rev-vdW-DF2//r2SCAN+rVV10 predicts that the reaction Zn* + BF3(g) → [1 B in Zn's place, with 1 F adsorbed]* + ZnF2(g) at a top Zn atom (originally bonded to 3 O) on bare wurtzite ZnO(10-10) (1.34 nm² cell) (remark: not checked against measurements) has a reaction energy of the conversion of 0.47 eV.
ωB97M-V//r2SCAN+rVV10 predicts that the reaction Mg* + Al(CH3)3(g) → [1 Al in Mg's place, with 1 CH3 adsorbed]* + Mg(CH3)2(g) at a top Mg atom (originally bonded to 5 O) on pristine MgO(100) surface (1.41 nm² cell) (remark: not checked against measurements) has a reaction energy of the conversion of 1.02 eV.
ωB97M-V//r2SCAN+rVV10 gives the reaction Al* + TiCl4(g) → [1 Ti in Al's place, with 1 Cl adsorbed]* + AlCl3(g) at a top Al atom (originally bonded to 3 O) on adsorbate-free α-Al₂O₃(0001) (1.37 nm² cell) (remark: not checked against measurements) a reaction energy of the conversion of -0.87 eV.
r2SCAN+rVV10 predicts that the reaction La* + B(CH3)3(g) → [1 B in La's place]* + La(CH3)3(g) at a top La atom (originally bonded to 6 O) on bare hexagonal La2O3(0001) (1.20 nm² cell) (remark: not checked against measurements) has a reaction energy of the conversion of 5.57 eV.